Ca₆MgO₇ (space group No. 166) by r²SCAN => density 3.41 g cm⁻³, E_coh 5.57 eV per atom
Be(HCO₃)₂ (space group No. 15) by r2SCAN+rVV10 => density 2.11 g cm⁻³, E_hull (compound itself excluded from the hull) -2 meV per atom, E_coh 5.33 eV per atom
CaNi5 (space group F-43m) by r²SCAN => density 7.04 g cm⁻³, E_hull (compound itself excluded from the hull) 163 meV per atom, E_coh 4.14 eV per atom, total DOS at the Fermi energy 1.11 per eV per atom; vs measured: CaNi5 (P6/mmm): density = 6.5 g/cm³
chalcopyrite ZnSnAs₂ by r2SCAN+rVV10 => density 5.55 g cm⁻³, E_hull (compound itself excluded from the hull) -98 meV per atom, E_coh 3.07 eV per atom; vs measured: density = 5.53 g/cm³ (chalcopyrite, pycnometric)
NiTc₂O₈ (space group No. 164) by r2SCAN+U+rVV10 => density 3.88 g cm⁻³, E_hull (compound itself excluded from the hull) -92 meV per atom
Na₂Pb₂TeSe₂ (space group No. 160) by r2SCAN+rVV10 => density 6.05 g cm⁻³, E_hull (compound itself excluded from the hull) 55 meV per atom, E_coh 3.15 eV per atom
CsScPt₃ (space group No. 164) by r2SCAN+rVV10 => density 7.07 g cm⁻³, E_hull (compound itself excluded from the hull) 94 meV per atom, E_coh 5.47 eV per atom, total DOS at the Fermi energy 0.78 per eV per atom
CuMgHfNb₇O₂₁ (space group No. 1) by r²SCAN => density 6.07 g cm⁻³, E_coh 6.61 eV per atom
Cs₂Rb₃Na₂Ag₈V₅O₂₀ (space group No. 121) by r2SCAN+rVV10 => density 5.25 g cm⁻³, E_hull (compound itself excluded from the hull) 28 meV per atom, E_coh 4.61 eV per atom
CuPt-ordered InSb₀.₅As₀.₅ by r2SCAN+rVV10 => density 5.64 g cm⁻³, E_hull (compound itself excluded from the hull) 27 meV per atom, E_coh 3.04 eV per atom, total DOS at the Fermi energy 0.01 per eV per atom
TaVB₂ (space group No. 63) by GGA-PBEsol => density 10.53 g cm⁻³, E_hull (compound itself excluded from the hull) 7 meV per atom, total DOS at the Fermi energy 0.26 per eV per atom
FeNi₆Pt₂ (space group No. 12) by r²SCAN => density 12.39 g cm⁻³, E_hull (compound itself excluded from the hull) 26 meV per atom, E_coh 4.98 eV per atom, total DOS at the Fermi energy 0.85 per eV per atom